Calculated properties

HISS predicts that barium antimonate (BaSb2O6) (Pbam, #55) has a lowest optical phonon at the zone centre (negative if imaginary) of 71.73 cm⁻¹.
ωB97X predicts that SnSi5C6 (P3m1) has a calculated band gap of 6.51 eV.
vdW-DF3-opt1 gives Ta2Cu (Fmmm, #69) a calculated band gap of 0.00 eV.
PET-OMAD-S (machine-learned potential) predicts that Ti4GaSn (C2/m, #12) (remark: without LO-TO splitting) has a highest zone-center phonon frequency of 281 cm-1.
r2SCAN+D4 predicts that Na4Be4AsP3 (I4mm, #107) (at 3 GPa) (remark: without LO-TO splitting) has a highest zone-center phonon frequency of 610 cm-1.
PET-OMat-S (machine-learned potential) gives Cd4SSe3 (Pm, #6) (remark: without LO-TO splitting) a highest zone-center phonon frequency of 246 cm-1.
LDA gives GaAl6P7 (R3m, #160) (at the lattice parameters of GaAl6As7) a calculated smallest direct gap of 1.598 eV.
MACE-MPA-0 (machine-learned potential) predicts that Ba2ZrTiSe6 (Fm-3m) has a bulk modulus of 53 GPa.
PET-MAD-S 1.6 (machine-learned potential) gives In4PBiSb2 (R3m, #160) a lowest optical phonon at the zone centre (negative if imaginary) of 28.25 cm⁻¹.
r2SCAN+SOC predicts that GaInB3As5 (Cm, #8) (remark: doubtful: it includes the strain energy of another functional's geometry) has a formation energy of -0.03 eV/atom.
LDA predicts that LaZnAsO (R-3m, #166) (remark: doubtful: it includes the strain energy of another functional's geometry) has a formation energy of -1.94 eV/atom.
PBEsol gives InAlB2N4 (I-42m, #121) a shear modulus (Hill average) of 141.3 GPa, a Young's modulus (Hill average) of 354.4 GPa, an elastic constant C11 of 353.8 GPa, an elastic constant C12 of 176.3 GPa and an elastic constant C13 of 165.0 GPa.
PBEsol predicts that Ta2NbWS6 (R3, #146) has a volume of 17.1 Å³/atom.
In the lab, unstrained Ni3Mn (Cu3Au type (L1_2), Pm-3m) shows a saturation moment per atom of 1.02 μB. LAK gives L12 Ni3Mn (at the lattice parameters of Ni3Pd) a net magnetic moment of 1.48 μB/atom.
PBEsol predicts that MoTaNb2W4 (C2/m, #12) has a volume of 16.2 Å³/atom.
r²SCAN predicts that CuSn2Sb (R3m, #160) has a volume of 24.3 Å³/atom.
HSE06 predicts that Cs2BaCl2Br2 (I4/mmm, #139) has a calculated band gap of 5.40 eV.
PBEsol+SOC gives Ni7Al (I4/mmm, #139) a calculated band gap of 0.00 eV.
LDA gives KRbLaYTe4 (P2/m) a formation energy of -1.43 eV/atom.
TM gives NaLiCdO2 (P3m1, #156) (-1.5% (11-20) biaxial strain) a volume of 12.1 Å³/atom.
HSE06 predicts that LiMoOsAl (F-43m, #216) has a bulk modulus of 211 GPa.
optB88-vdW predicts that Ta3NbAs4P4 (P1) (remark: doubtful: it includes the strain energy of another functional's geometry) has a formation energy of -0.56 eV/atom.
HSE06 predicts that Mg2Cd2Te3S (Cm, #8) has a longitudinal speed of sound in a polycrystal of 3.706 km/s, a transverse speed of sound in a polycrystal of 1.842 km/s and an elastic Debye temperature of 195.0 K.
r²SCAN predicts that Sc2Sn (P63/mmc, #194) has a calculated band gap of 0.00 eV.